DD-r²SCAN gives the complex formed by an Al-for-Si substitution and a C-for-Si substitution in β-trisilicon tetranitride (M_tot = 1 μ_B at q = 0, M_tot = 0 μ_B at q = -1, metastable state at q = 0) (remark: such barriers missed their lab check, and real ones can be far lower) a Marcus capture barrier (hole capture at charge -1) of 0.06 eV.
r²SCAN with a full core hole gives an O atom (neighbours Ga at 1.88 Å (which has 4 O), Zn at 1.99 Å (4 O), Zn at 2.00 Å (4 O), Zn at 2.08 Å (5 O)) in amorphous Ga-Zn oxide (Ga:Zn = 1:5) (defect-free, quenched sample 5, 1 eV broadening, energy scale calibrated to ZnO's measured peak) (remark: such values missed their lab check; a learned potential made the glass) an onset of the O K-edge absorption (where the cross-section reaches 0.25 Mb) of 532.74 eV, a centroid of the O K-edge absorption (over 528 to 548 eV) of 538.71 eV, a peak energy of the O K-edge absorption (1st of 3 peaks) of 535.2 eV, a peak energy of the O K-edge absorption (2nd of 3 peaks) of 537.6 eV and a peak energy of the O K-edge absorption (3rd of 3 peaks) of 543.9 eV.
HISS + one-dimensional multiphonon theory with HSE06 coupling gives a Pt-for-Ti substitution in rutile (titanium(IV) oxide) (total magnetic moment 1 μB for q = -1 and 0 μB for q = -2) (remark: the spin is unsure; a lower electronic state was found; depends on the cell's size; such values missed their lab check badly, and real capture can be far faster) a direct multiphonon capture cross-section at 300 K (electron capture at charge -1) of 5e-17 cm².
r2SCAN meta-GGA gives an O atom (bonded to 2 Ga and 1 Zn; 3.42 Å from the defect) at interstitial H (charge +1; as a hydroxyl; nearest metals Ga at 2.4 Å, Zn at 2.6 Å, Ga at 2.7 Å, Ga at 3.3 Å and In at 3.4 Å) in amorphous In-Ga-Zn-O (In:Ga:Zn = 1:2:1) (remark: not checked against measurements; a learned potential made the glass; without the cell's charged background, about 0.2 eV higher per unit of positive charge; with the core hole its sign may differ) an initial-state O 1s binding-energy shift (relative to its element's mean in the defect-free film) of 0.28 eV and an initial-state O 1s binding-energy shift (relative to the same atom without the defect) of 0.13 eV.
PBEsol ΔSCF on r²SCAN+rVV10 geometries gives a C atom (in C4H12NSi; bonded to 2 H, N and C; one of 2 alike) of the adsorbed product of the step O-H* + SiH2(NEt2)2 → O-SiH2(NEt2)* + HNEt2 on hydroxylated bixbyite In₂O₃(111) surface with 3.4 bridging OH groups per nm² (0.56 nm⁻² coverage) (remark: its lab check passed, but had no case like this; the product may have lower forms) a core-level C 1s binding energy (from the vacuum level of the adsorbate-free surface, calibrated to one measured line) of 290.00 eV.
r²SCAN-D4//ωB97X-D3(BJ) gives the gas-phase dissociative ionization e⁻ + WCl5(OSiMe3) → WCl5⁺ + OSiMe3 + 2 e⁻ (remark: not checked against measurements) a thermochemical threshold energy at 0 K of 12.01 eV.
r²SCAN ΔSCF on HSE06 geometries gives a Si atom (bonded to 4 O at 1.61 to 1.75 Å; 2.5 Å from the defect's centre; 4.6 Å into the amorphous SiO2 from the interface at the Si face (0001) of 4H-SiC) at an O vacancy (charge +1; spin moment 1 μB; 5.4 Å into the amorphous SiO2 from the interface at the C face (000-1) of 4H-SiC) in a stack of nitrided SiO₂/4H-SiC (polar faces) (remark: atoms' shifts narrowly missed their lab check; one small model of the interface; the mean of any spin-split line; the carrier is trapped on other atoms nearby; the frozen core made Si's shifts 12% too large in test molecules; includes this model's interface dipole; not converged with the cell's size) a core-level Si 2p binding-energy shift (relative to the mean line inside the 4H-SiC without the defect) of 4.43 eV.
r²SCAN ΔSCF on r²SCAN+rVV10 geometries predicts that a C atom (in C5H7O2; bonded to O and 2 C; one of 2 alike) of reacted acetylacetone (enol) (split into C5H7O2 (on Zr) and H (on O)) on hydroxylated monoclinic ZrO2(001), with 7.5 bridging OH per nm² (coverage 0.93 per nm²) (remark: its lab check passed, but had no case like this; other products may be lower) has a core-level C 1s binding energy (from the vacuum level of the adsorbate-free surface, calibrated to one measured line) of 291.75 eV.
r²SCAN on HSE06 geometries predicts that a Ti-for-Ga substitution in gallium monophosphide (GaP) (charge 0, spin 1/2, about D2 symmetry, nucleus: P with 3 Ga at 2.35 to 2.37 Å and 1 Ti at 2.42 Å, 2.42 Å from the atom with the most spin, mean of 4 alike) (remark: the isotropic part lacks core polarization) has an isotropic ³¹P hyperfine coupling a of -53.8 MHz and an axial ³¹P hyperfine coupling b (A∥ = a + 2b) of -3.47 MHz.
r2SCAN meta-GGA gives Ge hopping between interstitial positions in columbium carbide (NbC) [Fm3̄m, cubic] (remark: not checked against measurements) a migration barrier (in all three dimensions) of 3.38 eV, a solution energy at the highest saddle (against bulk Ge) of 11.21 eV, an energy of the true interstitial above the lowest form, where it takes a host atom's site of 0.98 eV and a migration barrier as a true interstitial, never resting on a host atom's site of 2.40 eV.
HSE06 hybrid DFT gives F on O's site next to Zr on La's site in hexagonal La2O3 [P-3m1] (charge +1, spin 1/2, on the O site with 6 La at a mean 2.73 Å, about C1 symmetry, nucleus: La with 6 O at 2.32 to 2.66 Å and 1 F at 2.76 Å, 4.08 Å from the atom with the most spin) (remark: hardly checked against measurements for such a metal; the isotropic part lacks core polarization) an isotropic ¹³⁹La hyperfine coupling a of 12.5 MHz and an axial ¹³⁹La hyperfine coupling b (A∥ = a + 2b) of 0.82 MHz.
r²SCAN ΔSCF on r²SCAN+rVV10 geometries predicts that a surface Co atom (bonded to 9 Co, and to W of the adsorbate; 0.2 Å below the adsorbate-free surface's top heavy atom) beside reacted WCl6 (split into Cl4W (on Co) and 2 × Cl (on Co)) on clean Co(0001) (1.19 nm⁻² coverage) (remark: its lab check passed, but had no case like this; its calibration, in a metal, may not carry over; other products may be lower; about the mean of a spin-split line) has a core-level Co 2p3/2 binding energy (from the Fermi level, calibrated to one measured line) of 778.67 eV.
ωB97X-D3(BJ) predicts that the gas-phase abstraction Ti(N(CH3)2)2Cl2 + Cl → Ti(CH3NCH2)(N(CH3)2)Cl2 + HCl has a Hirshfeld charge on the Ti in the first product of 0.38 e, a Cl-H distance (new bond in the second product) of 1.28 Å, a Cl-H Mayer bond order (new bond in the second product) of 0.99 and a Hirshfeld charge on the Cl in the second product of -0.13 e.
B3LYP-D4/C-PCM gives neutral hydrolysis in water of the Y–O bond in the Y silicate cluster model Y(OH)₂(H₂O)–OSi(OH)₃ (hydrolyzed in pure water, 3 more waters included explicitly) (remark: this method missed its lab check; the metal has fewer neighbors than in many solids, so may react far more easily than its film; the metal may hold too few waters; ωB97M-V's barriers on metals are below measured ones; forms with a further bridge, which can be much lower, were left out) a Gibbs energy rise at 25 °C (between the two points that set ωB97M-V's barrier) of 29.2 kJ/mol.
LAK on r²SCAN geometries predicts that an O atom (bonded to 1 In and 2 Ga; 3.05 Å from the defect) at interstitial H (charge -1; as a hydroxyl; nearest metals Zn at 2.4 Å, Ga at 2.4 Å, In at 2.7 Å, Zn at 2.8 Å and Zn at 2.8 Å) in amorphous In-Ga-Zn-O (In:Ga:Zn = 1:3:2) (remark: such values missed their lab check; a learned potential made the glass; metals trap two of the electrons, and in HSE06 such forms are almost never as stable as charge +1) has a quadrupole coupling C_Q of ¹⁷O of 4.21 MHz.
LDA on PBEsol geometries predicts that amorphous-phase Ru₄₈Al₁₂N₄₀ (liquid-quenched) (remark: some light atoms bonded to each other; not fully relaxed; a learned potential made the glass) has a density of states at the Fermi level of 0.59 states/(eV atom).
rev-vdW-DF2 gives the band of the Ga-N stretch of N bonded to two C and Ga (mixed with the antisymmetric Ga-N stretch of N bonded to three Ga and Si; one mode per cell) at the reacting site after the step SiMe3(NMe2) → SiMe3* + NMe2* on bare GaN(10-10) (1.0 nm² cell) (remark: the product may have lower forms) a harmonic wavenumber of 531 cm-1.
r2SCAN meta-GGA gives ruthenium monosilicide (RuSi) [Pm3̄m, cubic] (shear plane (112), shear direction [1̄1̄1], remaining stresses zero) (remark: not checked against measurements; approximate; only a few wavevectors were tested) a true stress at the first instability (by a soft phonon) of 18.6 GPa and an engineering shear strain at the first instability of 16.7 %.
HSE06 on r²SCAN geometries predicts that a Zn atom (bonded to 4 O; to 5 O without the defect; 3.80 Å from the defect) at interstitial H (charge -1; as a hydroxyl; nearest metals Zn at 2.4 Å, Zn at 2.4 Å, In at 2.6 Å, In at 2.7 Å and Zn at 2.7 Å) in non-crystalline In-Zn oxide of metal composition In:Zn = 1:2 (remark: such values missed their lab check; a learned potential made the glass; it may ionize in a larger cell; metals trap two of the electrons, and in HSE06 such forms are almost never as stable as charge +1; includes a lasting rearrangement of the glass) has a quadrupole coupling C_Q of ⁶⁷Zn of 24.1 MHz.
HSE06+D3(BJ)//r²SCAN+rVV10 gives an isolated Au atom on H–Si(111) with one H bonded to every outermost Si atom (surface reaction allowed) (remark: the same calculation in r2SCAN+rVV10 missed its lab check; it reacts with the surface, and a lower structure may well be missing) a binding energy against the free atom (positive if bound) of 1.28 eV.
LAK with a full core hole on r²SCAN geometries gives an O atom (neighbours Ga at 1.94 Å (which has 4 O), In at 2.10 Å (5 O), In at 2.16 Å (6 O); 1.68 Å from the defect) at an O vacancy (charge +2; the missing O was bonded to 4 In; nearest metals In at 2.3 Å, In at 2.4 Å, In at 2.4 Å, Zn at 2.8 Å and In at 3.3 Å) in amorphous In-Ga-Zn-O (In:Ga:Zn = 1:1:2) (1 eV smearing, energy calibration from the experimental ZnO peak position) (remark: not checked against measurements; a learned potential made the glass; includes a lasting rearrangement of the glass) a peak cross-section of the O K-edge absorption (1st of 4 peaks) of 0.89 Mb, a peak cross-section of the O K-edge absorption (2nd of 4 peaks) of 0.77 Mb, a peak cross-section of the O K-edge absorption (3rd of 4 peaks) of 0.50 Mb and a peak cross-section of the O K-edge absorption (4th of 4 peaks) of 0.42 Mb.
RPBE ΔSCF on r²SCAN+rVV10 geometries predicts that an F atom (bonded to Si, and to Ti of the surface) of intact adsorbed SiF2 on bare C54-TiSi2(001) (coverage 0.64 per nm²) (remark: not checked against measurements; the thin slab distorts; the surface is metastable, as it has a lower form; a bond of the surface opens) has a core-level F 1s binding-energy shift (relative to F bonded to Si in gaseous SiF2, after adding the adsorbate-free surface's work function) of -3.51 eV.
LC-ωPBE-D3(BJ)/SMD//B3LYP-D4 predicts that the aqueous reaction Si(CH3)(NH2)2(NHSiH3) + H2O2 → Si(CH3)(NH2)2(OOH) + SiH3(NH2) (undissociated molecules at 1 mol/L in pure water, no explicit solvent) (remark: checked against only a few measurements) has a Gibbs energy of reaction at 25 °C of -22.3 kJ/mol.
LAK on r²SCAN geometries gives an O atom (bonded to 3 Ga; 3.61 Å from the defect) at interstitial H (charge -1; as a hydroxyl; nearest metals Ga at 2.3 Å, Ga at 2.6 Å, In at 2.7 Å, Ga at 2.8 Å and Ga at 3.1 Å) in non-crystalline In-Ga oxide of metal composition In:Ga = 1:5 (remark: such values missed their lab check; a learned potential made the glass; metals trap two of the electrons, and in HSE06 such forms are almost never as stable as charge +1) a quadrupole coupling C_Q of ¹⁷O of 5.61 MHz.